{"compound": "PtAu4Cu3", "space_group": "Pmmm", "method": "DFT-PBEsol", "lowest zone-centre optic mode frequency (negative when imaginary) [cm-1]": 61.08}
{"compound": "Cu3IrGa8", "space_group": "Pm-3m", "method": "PET-OMat-S (machine-learned potential)", "formation energy from the elements [eV atom⁻¹]": -0.17}